Crystal, Symmetry, Theory, Lattice constant a [Å], Cell parameter along the c axis [Å], Crystal density [g/cm3], Mean nearest-neighbour distance [Å], Shortest Te–neighbor distance in the first coordination shell [Å], Largest Te–ligand distance in the first coordination shell [Å]
Ba2OTe, R-3m, DFT-PBE, 4.383, 22.49, 5.568, 3.048, 3.400, 3.400